Simulation summary

* α-cristobalite SiO₂(101) surface with a coverage of 4.9 F/nm², etch step (*O)2SiF2 + HCl(g) → (*O)SiClF2 + *OH (HCl breaking the Si-O back bond; once the site has reacted with 1 HF), 1.63 nm² cell: HSE06-D3(BJ)//r2SCAN+rVV10 with a CCSD(T) cluster correction (remark: r2SCAN+rVV10 missed its lab check on barriers) activation energy Ea with respect to the adsorbed reactant state 1.70 eV, ΔE‡ measured from the separated reactants 1.52 eV, reverse barrier height 1.03 eV, overall activation barrier ΔE‡ (largest uphill difference between any state and a subsequent one) 1.70 eV
* amorphous indium zinc oxide with an atomic In:Zn ratio of 1:1, Zn atom (bonded to 4 O; 3.73 Å from the defect) at an O vacancy holding one H (charge +1; as H on metal; the missing O was bonded to 2 In and 1 Zn; nearest metals Zn at 1.9 Å, In at 1.9 Å, In at 2.1 Å, Zn at 3.4 Å and Zn at 3.5 Å): HSE06 on r2SCAN geometries (remark: such values missed their lab check; a learned potential made the glass) ⁶⁷Zn quadrupole coupling constant (C_Q) -19.1 MHz
* one H atom captured in an O vacancy in a-InGaZnO_x (In:Ga:Zn = 3:2:1), charge +1, with H bonded to In at 1.93 Å, In at 2.22 Å, In at 2.23 Å, and 2.61 Å from the nearest O: DFT-r2SCAN (remark: a learned potential made the glass; this method's wavenumbers just missed their lab check) highest harmonic vibrational frequency of H 1170 cm-1, Bader charge on H -0.48 e
* gas-phase ion-pair formation e⁻ + InH2(iPr) → InH2⁻ + iPr⁺ + e⁻: ωB97M-V//ωB97X-D3(BJ) (remark: not checked against measurements) minimum energy thermochemically required for the reaction at 0 K 8.18 eV
* isolated system of one neutral hydrogen atom and one neutral cadmium atom, lowest electronic state found, relative to the separate atoms: scalar-relativistic r2SCAN (remark: not checked against measurements) pair interaction energy at an interatomic distance of 0.25 Å 633.2 eV, pair interaction energy at an interatomic distance of 0.3 Å 431.8 eV, pair interaction energy at an interatomic distance of 0.35 Å 300.5 eV, pair interaction energy at an interatomic distance of 0.4 Å 212.1 eV, pair interaction energy at an interatomic distance of 0.45 Å 152.1 eV, pair interaction energy at an interatomic distance of 0.5 Å 110.8 eV
* amorphous indium zinc oxide with an atomic In:Zn ratio of 5:1, In atom (bonded to 6 O; 2.63 Å from the defect) at interstitial H (charge +1; as a hydroxyl; nearest metals In at 2.6 Å, In at 2.7 Å, In at 2.7 Å, In at 2.8 Å and In at 3.0 Å): HSE06 on r2SCAN geometries (remark: such values missed their lab check, which had only other elements; a learned potential made the glass) ¹¹⁵In quadrupolar coupling constant C_Q -78 MHz
* uncovered (110) face of tungsten, C atom (in C2H6Al; bonded to 3 H and Al, and to W of the surface) of reacted AlMe2Cl (split into C2H6Al (on W) and Cl (on W)), coverage 0.88 per nm²: r2SCAN ΔSCF on r2SCAN+rVV10 geometries (remark: not checked against measurements; other products may be lower) C 1s core-electron binding energy shift (ΔCEBE) relative to C attached to 3 H and Al in an isolated (CH3)2AlCl molecule, once the adsorbate-free surface's work function is added -1.62 eV, initial-state part of the C 1s shift (relative to C bonded to 3 H and Al in gaseous AlMe2Cl, after adding the adsorbate-free surface's work function) 1.34 eV, final-state (screening) part of the C 1s shift (relative to C bonded to 3 H and Al in gaseous AlMe2Cl, after adding the adsorbate-free surface's work function) -2.96 eV
* gas-phase dissociative electron attachment e⁻ + InBr3(thf) → InBr2(thf)⁻ + Br, thf: tetrahydrofuran: ωB97M-V//ωB97X-D3(BJ) (remark: not checked against measurements) minimum energy thermochemically required for the reaction at 0 K 0.53 eV
* rutile-type TiO₂ with 1 Zn and 2 Ta substituted on the Ti sublattice per 8-formula-unit cell, lowest arrangement found, stress-free, space group Imm2: DFT-PBEsol (remark: not checked against measurements) computed energy gap 2.09 eV
* amorphous gallium zinc oxide with an atomic Ga:Zn ratio of 1:1, O atom (bonded to 2 Ga and 1 Zn at 1.86 to 1.96 Å), defect-free, quenched sample 2: r2SCAN with semicore states (remark: such values missed their lab check; a learned potential made the glass) C_Q(¹⁷O) 4.89 MHz
* In-Ga-Zn oxide (amorphous, 3:1:1 metal atomic ratio), O atom (neighbours Ga at 1.86 Å (which has 4 O), Ga at 2.06 Å (4 O), In at 2.18 Å (6 O), In at 2.33 Å (6 O); 2.35 Å from the defect) at an O vacancy (charge 0; the missing O was bonded to 1 In and 2 Ga; nearest metals Ga at 1.6 Å, In at 1.7 Å, Ga at 2.4 Å, Zn at 2.6 Å and In at 3.4 Å): LAK ΔSCF on r2SCAN geometries (remark: not checked against measurements; a learned potential made the glass) core-electron binding energy shift ΔCEBE of O 1s from the O mean in the defect-free film 0.52 eV
* clean (110) facet of Mo, dicarbonyl(methylcyclopentadienyl)(nitrosyl)molybdenum adsorbed, 1.12 nm² cell, gas at 10 Pa: transition-state theory on r2SCAN+rVV10 (remark: the adsorbed molecule has a nearly broken bond) log₁₀ of the equilibrium fractional surface coverage of the undissociated molecule at 250 °C, reactions excluded 0.0
* Si(110) surface with each topmost Si atom capped by one hydrogen atom, reaction Si-H* + MoO2Cl2 → Si-Cl* + MoHO2Cl, 1.25 nm² cell, gas at 10 Pa: transition-state theory on rev-vdW-DF2//r2SCAN+rVV10 (remark: this method missed its lab check on sticking probabilities; with estimated vibrations) base-10 logarithm of the unimolecular rate constant from the adsorbed state in s⁻¹ at 250 °C -0.3
* gaseous CH2Cl, name: chloromethyl radical: r2SCAN-D4//ωB97X-D3(BJ) (remark: not checked against measurements) IP_vert 9.04 eV, EA_v -0.19 eV, vertical electron detachment energy of the anion 1.35 eV
* C in-diffusion at Si-terminated Mo₃Si(110), 1.5 C atoms/nm², from its most stable site up to 2.15 Å deep to that 2.15 to 4.3 Å deep: rev-vdW-DF2 (remark: not checked against measurements) energy barrier for the entire pathway, neglecting zero-point vibrational energy 1.67 eV, ZPE-corrected barrier minus uncorrected barrier -0.02 eV, rate prefactor ν at 300 °C 6.3e+12 s⁻¹
* Zn and V co-doped wurtzite AlN (4.17% and 2.08% of cation sites, respectively), stress-free, one quasi-random Al45Zn2VN48 cell, uniform polarization reversal through the layered hexagonal structure: HSE06 on r2SCAN+rVV10 geometries (remark: not checked against measurements) polarization switching barrier 212.9 meV per formula unit